First-principles data

crystal, case, functional, remark, relative change in ideal tensile strength versus bulk loaded along the same direction in the primitive cell [%]
Σ7 (21-30)[0001] symmetric tilt grain boundary in hcp Ru, "tensile test normal to the boundary, 0 K, zero in-plane strain, 54-site bicrystal, min. width 4.3 Å, GB separation 12 Å", DFT-PBEsol, not checked against measurements, -31.5
Σ17 (410)[001] symmetric tilt grain boundary in fcc Cu, "tensile test normal to the boundary, 0 K, zero in-plane strain, 54-site bicrystal, min. width 3.6 Å, GB separation 12 Å", RPBE, not checked against measurements, -40.8